Computed values

Within r2SCAN, an O atom (bonded to 1 In, 1 Ga and 1 Zn; to 1 In, 1 Ga and 2 Zn without the defect; 3.28 Å from the defect) at an O vacancy (charge +2; the missing O was bonded to 1 In, 1 Ga and 2 Zn; nearest metals Ga at 2.0 Å, Zn at 2.1 Å, Zn at 2.2 Å, In at 2.4 Å and Ga at 3.5 Å) in amorphous InGaZnO4 (remark: not checked against measurements; a learned potential made the glass; without the cell's charged background, about 0.2 eV higher per unit of positive charge; with the core hole its sign may differ) is found to have an initial-state O 1s binding-energy shift (relative to its element's mean in the defect-free film) of -0.04 eV and an initial-state O 1s binding-energy shift (relative to the same atom without the defect) of 0.04 eV.